Crystal  System  Theory  Remark  Reverse activation barrier from the adsorbed product [eV]
reaction cyclo[CCCHCHCH]* → CHCHCHCC* on Al-terminated RuAl(100) precovered with 5.6 Cl per nm²  surface cell area 1.07 nm²  rev-vdW-DF2  this method missed its lab check on clean surfaces' barriers; the surface itself rearranges; the search may have missed a lower arrangement of the layer  0.88
reaction cyclo[CCCHCHCH]* → CCHCHCHC* on Mo(110) precovered with 10.7 O per nm²  surface cell area 1.12 nm²  r²SCAN+rVV10//rev-vdW-DF2  the same calculation in rev-vdW-DF2 missed its lab check on clean surfaces' barriers; the layer rearranges into a higher form than its reference, and a lower one may exist; the layer has a lower arrangement that the search missed; the barrier may be far too high, as the path may not begin at the reactant's lowest pose  1.58